First-principles data

Within HSE06, intermetallic HfTa2Mn3(110) surface [P4/mmm, #123] (6.5 Å film) is found to have a magnetic moment per atom of 0.9 μB/atom.

Within BEEF-vdW, Pb substituting for Bi in BaCuBiTe3 [P-1] (1 in 6) (remark: doubtful: it includes the strain energy of another functional's geometry) is found to have an energy of substitution of -0.3 eV.